{"formula": "OH-terminated α-Al2O3(1-102) with terminal and bridging OH densities of 4.1 and 4.1 nm⁻², respectively", "case": "Cl atom (bonded to Hf, and to Al of the surface; accepting an H bond from O; one of 2 alike) of intact adsorbed HfCl4, surface coverage 0.82 nm⁻²", "xc": "HSE06 ΔSCF on r2SCAN+rVV10 geometries", "remark": "its lab check passed, but had no case like this; a bond of the surface opens", "binding energy Eb of the chlorine 2p3/2 level with respect to the vacuum level of the surface without adsorbates (calibrated to one measured line) [eV]": 203.64}
{"formula": "clean TiN(100) slab", "case": "Cl atom (bonded to Ti of the surface) of the adsorbed product of the step AlCl3 → AlCl2* + Cl*, surface coverage 0.86 nm⁻²", "xc": "r2SCAN ΔSCF on r2SCAN+rVV10 geometries", "remark": "its lab check passed, but had no case like this; the product may have lower forms", "Cl 2p3/2 binding energy (referenced to the Fermi level, calibrated to one measured line) [eV]": 197.98}
{"formula": "fluorinated m-HfO2(001) with 7.6 bridging F/nm²", "case": "Cl atom (bonded to Si, and to Hf of the surface) of intact adsorbed SiMe3Cl, surface coverage 0.95 nm⁻²", "xc": "PBEsol ΔSCF on r2SCAN+rVV10 geometries", "remark": "its lab check passed, but had no case like this; one of several forms of this termination; the surface is metastable, as it has a lower form; at best metastable, as a reacted form is lower", "binding energy Eb of the chlorine 2p3/2 level with respect to the vacuum level of the surface without adsorbates (calibrated to one measured line) [eV]": 205.57}
{"formula": "2×1-reconstructed Si(100) slab with both atoms of every dimer singly Cl-terminated", "case": "surface Cl atom (bonded to Si, and to C of the adsorbate; 0.1 Å above the adsorbate-free surface's top heavy atom) beside intact adsorbed CH2, surface coverage 0.85 nm⁻²", "xc": "r2SCAN ΔSCF on r2SCAN+rVV10 geometries", "remark": "at best metastable, as a reacted form is lower", "binding energy Eb of the chlorine 2p3/2 level with respect to the vacuum level of the surface without adsorbates (calibrated to one measured line) [eV]": 206.20}
{"formula": "bare Rh(111)", "case": "Cl atom (bonded to 3 Rh of the surface) of reacted SiHCl3 (split into Cl2Si (on Rh), H (on Rh) and Cl (on Rh)), coverage 1.01 per nm²", "xc": "r2SCAN ΔSCF on r2SCAN+rVV10 geometries", "remark": "its lab check passed, but had no case like this; other products may be lower", "Cl 2p3/2 binding energy (referenced to the Fermi level, calibrated to one measured line) [eV]": 198.60}
{"formula": "adsorbate-free Cu (111) facet", "case": "Cl atom (in Cl4Ta; bonded to Ta) of the adsorbed product of the step TaCl5 → TaCl4* + Cl*, surface coverage 1.14 nm⁻²", "xc": "RPBE ΔSCF on r2SCAN+rVV10 geometries", "remark": "its lab check passed, but had no case like this; the product may have lower forms", "Cl 2p3/2 binding energy (referenced to the Fermi level, calibrated to one measured line) [eV]": 198.70}
{"formula": "bare monoclinic-phase ZrO2 (-111) substrate", "case": "Cl atom (bonded to 2 Zr of the surface) of the adsorbed product of the step TiCl3* → TiCl2* + Cl* (earlier: TiCl4 dissociates at its bond to Cl), surface coverage 0.75 nm⁻²", "xc": "r2SCAN ΔSCF on r2SCAN+rVV10 geometries", "remark": "its lab check passed, but had no case like this; the product may have lower forms", "binding energy Eb of the chlorine 2p3/2 level with respect to the vacuum level of the surface without adsorbates (calibrated to one measured line) [eV]": 203.18}
{"formula": "clean rutile TiO2(110)", "case": "Cl atom (in Cl3Si; bonded to Si, and to Ti of the surface; Cl-Si 2.18 Å, Cl-surface Ti 2.66 Å) of the adsorbed product of the step Si2Cl6 → SiCl3* + SiCl3* (SiCl3 = trichlorosilyl), surface coverage 0.87 nm⁻²", "xc": "PBEsol ΔSCF on r2SCAN+rVV10 geometries", "remark": "its lab check passed, but had no case like this; the product may have lower forms", "binding energy Eb of the chlorine 2p3/2 level with respect to the vacuum level of the surface without adsorbates (calibrated to one measured line) [eV]": 204.64}
{"formula": "Si0.5Ge0.5(100)-(2×1), with one H on each dimer atom", "case": "Cl atom (in BCl2; bonded to B; one of 2 alike) of the adsorbed product of the step Si-H* + BCl3 → Si-BCl2* + HCl, coverage 0.82 per nm²", "xc": "r2SCAN ΔSCF on r2SCAN+rVV10 geometries", "remark": "its lab check passed, but had no case like this; one random arrangement of the alloy; the product may have lower forms", "binding energy Eb of the chlorine 2p3/2 level with respect to the vacuum level of the surface without adsorbates (calibrated to one measured line) [eV]": 204.61}
{"formula": "adsorbate-free Co (0001) facet", "case": "Cl atom (bonded to 3 Co of the surface) of the adsorbed product of the step BCl3 → BCl2* + Cl*, surface coverage 1.19 nm⁻²", "xc": "r2SCAN ΔSCF on r2SCAN+rVV10 geometries", "remark": "its lab check passed, but had no case like this; the product may have lower forms", "Cl 2p3/2 binding energy (referenced to the Fermi level, calibrated to one measured line) [eV]": 198.68}
{"formula": "hydroxylated wurtzite ZnO(0001) (5.6 bridging OH/nm²)", "case": "Cl atom (bonded to Si; one of 2 alike) of intact adsorbed SiHCl3, surface coverage 0.92 nm⁻²", "xc": "r2SCAN ΔSCF on r2SCAN+rVV10 geometries", "remark": "its lab check passed, but had no case like this; the slab has an unscreened polarization field; the slab's own field lowers the top's lines by roughly 0.2 eV against the substrate's; at best metastable, as a reacted form is lower; a bond of the surface opens", "binding energy Eb of the chlorine 2p3/2 level with respect to the vacuum level of the surface without adsorbates (calibrated to one measured line) [eV]": 202.60}
{"formula": "bare W(110)", "case": "Cl atom (bonded to 3 W of the surface; one of 3 alike) of reacted InCl3 (split into In (on W) and 3 × Cl (on W)), coverage 0.88 per nm²", "xc": "PBEsol ΔSCF on r2SCAN+rVV10 geometries", "remark": "its lab check passed, but had no case like this; other products may be lower", "Cl 2p3/2 binding energy (referenced to the Fermi level, calibrated to one measured line) [eV]": 199.66}
{"formula": "pristine bixbyite-type In2O3(111)", "case": "Cl atom (in ClH2Si; bonded to Si) of reacted SiH2Cl2 (split into ClH2Si (on O) and Cl (on In)), surface coverage 0.56 nm⁻²", "xc": "HSE06 ΔSCF on r2SCAN+rVV10 geometries", "remark": "its lab check passed, but had no case like this; other products may be lower", "binding energy Eb of the chlorine 2p3/2 level with respect to the vacuum level of the surface without adsorbates (calibrated to one measured line) [eV]": 205.74}
{"formula": "bare Ta(110)", "case": "Cl atom (in Cl3Hf; bonded to Hf, and to 3 Ta of the surface; one of 2 alike) of the adsorbed product of the step HfCl4 → HfCl3* + Cl*, coverage 0.81 per nm²", "xc": "r2SCAN ΔSCF on r2SCAN+rVV10 geometries", "remark": "its lab check passed, but had no case like this; the product may have lower forms", "Cl 2p3/2 binding energy (referenced to the Fermi level, calibrated to one measured line) [eV]": 200.29}
{"formula": "diamond(111), with one H on each top C atom", "case": "Cl atom (in ClMoO2; bonded to Mo) of the adsorbed product of the step C-H* + MoO2Cl2 → C-MoO2Cl* + HCl, coverage 1.14 per nm²", "xc": "PBEsol ΔSCF on r2SCAN+rVV10 geometries", "remark": "its lab check passed, but had no case like this; the product may have lower forms; less sure, as electrons probably drifted into a level that the hole pulls down", "binding energy Eb of the chlorine 2p3/2 level with respect to the vacuum level of the surface without adsorbates (calibrated to one measured line) [eV]": 203.55}
{"formula": "Ge(100)-(2×1), with one OH and one H on each dimer, and every OH on the same side of the row", "case": "Cl atom (in BCl2; bonded to B; one of 2 alike) of reacted BCl3 (split into BCl2HO (with OH from the slab, with no bond to the surface) and Cl (on Ge)), coverage 0.78 per nm²", "xc": "HSE06 ΔSCF on r2SCAN+rVV10 geometries", "remark": "its lab check passed, but had no case like this; other products may be lower", "binding energy Eb of the chlorine 2p3/2 level with respect to the vacuum level of the surface without adsorbates (calibrated to one measured line) [eV]": 204.59}